First-principles data

compound  case  functional  remark  gain in potential energy (at 60.7 fs) [eV]  gain in potential energy (at 100.8 fs) [eV]  gain in potential energy (at 181.4 fs) [eV]  gain in potential energy (at 262.3 fs) [eV]  gain in potential energy (at 302.6 fs) [eV]  gain in potential energy (at 384 fs) [eV]
Si(100)-(2×1), with one H on each dimer atom, after adding 5.1 HF per nm²  one impact of a neutral 25 eV Ar atom, incident along the normal, aimed at a point 0.1 Å from the highest Si atom, on a line that passes 1.17 Å from H 1.0 Å above the top and 1.29 Å from H 0.5 Å above the top, slab at 0 K, depths below the host's highest atom, negative above it  r2SCAN molecular dynamics  one trajectory, not a mean  8.68  17.62  13.93  13.39  11.00  11.80